La-doped layered hexagonal AlN (16.7% of cation sites, layers held flat), clamped to the wurtzite phase's (0001) plane at +3% biaxial strain, one quasi-random Al40La8N48 cell / r²SCAN+rVV10 / effective coordination number of Al 3.7 / mean bond length of Al 1.893 Å / effective coordination number of La 4.4 / mean bond length of La 2.346 Å / effective coordination number of N 3.2 / mean bond length of N 1.892 Å
HfO2 + 6.25 at.% Al (cation basis), orthorhombic Pbca, antipolar, with 1.56% of O sites empty to balance the dopant charge, clamped to the polar phase's (111) plane at -2% biaxial strain, in its own lowest orientation, one quasi-random Hf30Al2O63 cell / r²SCAN+rVV10 / effective coordination number of Al 5.8 / mean bond length of Al 1.954 Å / effective coordination number of Hf 6.7 / mean bond length of Hf 2.113 Å / effective coordination number of O 3.4 / mean bond length of O 2.100 Å